GGA-PBEsol run on TiCuBaO4 (I4mm), at 8 GPa finished: density of states within about 0.2 eV of the Fermi level = 0.091 states/eV per atom
LDA run on Si4GeCSn2 (Cm) finished: density of states within about 0.2 eV of the Fermi level = 0.092 states/eV per atom
r²SCAN run on Mn3Pt3SbP2 (P-6) finished: density of states within about 0.2 eV of the Fermi level = 0.301 states/eV per atom, spin polarisation near the Fermi level = 32.77 %, largest spin moment on one atom = 3.958 μB
GGA-PBE run on Bi2Mo3Zr3 (R32) finished: density of states within about 0.2 eV of the Fermi level = 0.631 states/eV per atom
r²SCAN run on TiVHfO6 (P3m1), at 10 GPa finished: density of states within about 0.2 eV of the Fermi level = 0.257 states/eV per atom, spin polarisation near the Fermi level = 100 %, largest spin moment on one atom = 1.071 μB
GGA-PBE run on TlBi (Pm-3m) finished: density of states within about 0.2 eV of the Fermi level = 0.595 states/eV per atom
AM05 run on Mn (Fm-3m), at 6 GPa (remark: doubtful) finished: density of states within about 0.2 eV of the Fermi level = 1.403 states/eV per atom, mean Fermi velocity = 4.225 10⁵ m/s
SCAN run on Ni2NbZr (Pm), ε_[010] = -3.6%, uniaxial finished: density of states within about 0.2 eV of the Fermi level = 0.956 states/eV per atom, mean Fermi velocity = 2.504 10⁵ m/s
GGA-PBEsol run on AuCoZrLa (Amm2) finished: density of states within about 0.2 eV of the Fermi level = 0.869 states/eV per atom, mean Fermi velocity = 3.297 10⁵ m/s
PBE+rVV10L run on InSc2 (P6_3/mmc) finished: density of states within about 0.2 eV of the Fermi level = 1.366 states/eV per atom
WC run on TaFeSn2O6 (P4/mmm) (remark: not the ground state) finished: density of states within about 0.2 eV of the Fermi level = 0.307 states/eV per atom, spin polarisation near the Fermi level = -47.00 %, largest spin moment on one atom = 3.309 μB
PBE+SOC run on rock-salt CdO, at 16 GPa finished: density of states within about 0.2 eV of the Fermi level = 0.029 states/eV per atom
GGA-PBE run on Cs2LiGaI6 (P4/mmm) finished: density of states within about 0.2 eV of the Fermi level = 0.258 states/eV per atom
LDA run on GeGa2S4 (R-3m), at 8 GPa finished: density of states within about 0.2 eV of the Fermi level = 0.172 states/eV per atom
GGA-PBE run on PtSi (P6_3mc) finished: density of states within about 0.2 eV of the Fermi level = 0.318 states/eV per atom, mean Fermi velocity = 9.354 10⁵ m/s
LDA run on TaC (P6_3/mmc) finished: density of states within about 0.2 eV of the Fermi level = 0.415 states/eV per atom